Simulation summary

Compound  Symmetry  Case  measured  Theory  Remark  Calculated direct gap Eg,dir [eV]
CdHgSeTe  P3m1  -  -  HSE06  -  0.161
SiSn  P63mc  -  -  r²SCAN  -  0.444
MgCd2Zn3O6  R3  -  -  HSE06@PBE  -  2.147
SrFCl  P4/nmm  on the lattice of BaFCl  -  HSE06@PBE  -  6.358
Li6SnWS8  P-42m  on the lattice of Li6GeWS8  -  HSE06  doubtful: the step to a band edge, which was taken from another method's bands, may not hold here  0.808
Zr2TiSiO8  I-4m2  -  -  GGA-PBE  -  3.505
Cd2MgSeTe2  P3m1  -  -  revPBE+D3(BJ)  -  0.775
PbZrO3  P4mm  -  -  HSEsol  -  3.624
Cs2TlBiBr6  Fm-3m  -2.25% biaxial strain in the (001) plane  -  HSE06@PBE  -  1.921
ZnSiN2  P3m1  +1.2% biaxial strain in the (0001) plane  -  B3LYP  -  2.216
wurtzite AlN  -  -4.5% biaxial strain in the (11-20) plane, other dimensions held  unstrained AlN (wurtzite, P63mc): band gap 6.2 eV (298 K)  GW (G0W0@PBE)  -  6.419
rutile GeO2  P42/mnm  +0.75% uniaxial strain along [001]  unstrained GeO2 (rutile, P42/mnm): band gap 4.6 eV  GW (G0W0@PBEsol)  -  3.565